First-principles data

CaPtBi2 (P4/nmm, No. 129) by r2SCAN+rVV10 → imaginary part of the dielectric constant due to interband transitions at 3 eV 7.8, imaginary part of the dielectric constant due to interband transitions at 5 eV 6.3
Mg2NiPdGe2 (Ibam, No. 72) by r²SCAN → C_abs/V of a small sphere in water (400–700 nm) 25 μm²/μm³, C_abs/V of a small sphere in water (700–1350 nm) 7.2 μm²/μm³
ScNi3Ga2 (P6/mmm, No. 191) by r²SCAN → Drude plasma energy ħΩ_p 5.19 eV, Fermi velocity v_F (rms) 5.47 ×10⁵ m/s, resistivity–mean free path product (ρλ) 10.6 ×10⁻¹⁶ Ω m², smallest intraband plasma frequency 3.53 eV, max. plasma freq. 7.47 eV, product of bulk resistivity and mean free path (ρ_0λ) along the optimal axis 5.73 ×10⁻¹⁶ Ω m²
Mg6Rh (Cmcm, No. 63) by r²SCAN → Rh 4d PDOS at E_F (states/eV/Rh atom) 0.42
C8H12N2O4S2Zn (P21, No. 4) by r2SCAN+rVV10 → elastic stiffness C46 1.3 GPa
AgPtAuO4 (Imma) by r²SCAN → solar absorptance of an opaque sample 71 %, light transmittance τ_v of a 10 nm layer 61 %, width of the energy range where the principal components of Re ε differ in sign 0.00 eV, ⟨ε_2^inter⟩ (800–2500 nm) 5.6
Sr2Ca6La (P-6m2, No. 187) by r²SCAN → calculated electronic band gap 0.0 eV
CsCo2PuCl8 (R32, No. 155) by r2SCAN+U → cell volume per atom 30 Å³ per atom
SrSi(BO3)2 (R-3) by r²SCAN → shear elastic modulus 70.9 GPa, Young's modulus E 182 GPa, Poisson's coefficient ν 0.29, D_calc 3.81 g/cm3, B 129 GPa, universal anisotropy index A^U 3.1
Ca2MgIrO6 (P21/c, No. 14) by r2SCAN shifted to the HSE06 gap → calculated onset energy in excess of the band gap E_g 0.41 eV, photon energy at which the direct absorption coefficient reaches 10 μm⁻¹ 2.26 eV, absorption coefficient at 589 nm from direct transitions 1.9 per μm, η_max of an ideal 0.5 μm thick solar cell (direct transitions only) 18.5 %
Sc5Cu4Zn (P4/mmm, No. 123) by r²SCAN → cell volume per atom 17 Å³ per atom
LiSr2LaTe4 (P2/m, No. 10) by HSE → calculated E_g (direct) 1.59 eV, bandgap calculated with spin–orbit coupling (SOC) 1.32 eV, calculated SOC-corrected minimum direct gap 1.32 eV